orthorhombic Cs<sub>2</sub>H<sub>17</sub> in Pmm2; derived from G0W0@HSE06; widening of HSE06's gap by G0W0: 2.56 eV
rhombohedral PtBaCl<sub>6</sub> in R-3; derived from G0W0@HSE06; widening of HSE06's gap by G0W0: 1.25 eV
Rb4(O2)Br2 in I4/mmm; derived from G0W0@HSE06; widening of HSE06's gap by G0W0: 1.62 eV
rhombohedral CaLiH<sub>3</sub> in R-3c; derived from G0W0@HSE06; widening of HSE06's gap by G0W0: 1.19 eV
tetragonal Bi<sub>2</sub>Ba<sub>3</sub>O<sub>6</sub> in I4/mmm; derived from G0W0@HSE06; widening of HSE06's gap by G0W0: 0.58 eV
RbTlTeBr6 in F-43m, start: HSE06; derived from G0W0@HSE06; widening of HSE06's gap by G0W0: 0.87 eV
rhombohedral Ba<sub>2</sub>NH in R-3m; derived from G0W0@HSE06; widening of HSE06's gap by G0W0: 0.50 eV
monoclinic BiKClF<sub>7</sub> in C2/m, start: HSE06; derived from G0W0@HSE06; widening of HSE06's gap by G0W0: 3.40 eV
K2PH2 in Imm2, start: HSE06; derived from G0W0@HSE06; widening of HSE06's gap by G0W0: 1.12 eV